Simulation summary

## a free-standing (001) film of 6 cation layers cut from monoclinic (P21/c) ZrO2, 2×1 cell, bare, doped with 1 Al for Zr and 1 F for O per 54 Å² cell, dopants in the second cation layer
r2SCAN+rVV10 results
remark: not checked against measurements
avg. effective CN of Al: 5.6
⟨d_bond⟩ of Al: 1.904 Å
avg. Al partial charge (Bader): 2.53 e
average number of cations bonded to F: 3
⟨d_bond⟩ of F: 2.180 Å
avg. F partial charge (Bader): -0.86 e